First-principles data

| formula | space group | case | functional | result |
|---|---|---|---|---|
| Ga5La4Y(101) | P4/mmm, No. 123 | 14.4 Å film | HSE12s | calculated bandgap energy 0.00 eV |
| La3Ni2Ge2 | Immm | (100) surface, 8.5 Å film | PBEsol | workfunction 3.26 eV |